Computed values

Calculations on benzenethiol adsorbed on methylated amorphous SiO2 as a model for SiOCH, with 2.8 Si–CH3 nm⁻² and 1.4 OH nm⁻² (1.45 nm² supercell) with r²SCAN+rVV10 (remark: one patch of a glass that a learned potential made; the slab may have a lower form) yield a minimum S(molecule)–H(surface) distance of 2.50 Å and a Q_Bader(adsorbate) of 0.05 e.